Simulation summary

At the RPBE//r²SCAN+rVV10 level, the etch step ClF3(g) → Cl (on 3 Mo) + 3 F (each on 3 Mo) (ClF3 breaking its Cl-F bond) on Mo(110) at zero adsorbate coverage (1.12 nm² cell) (remark: not checked against measurements) shows a reaction energy relative to the separated reactants of -11.05 eV.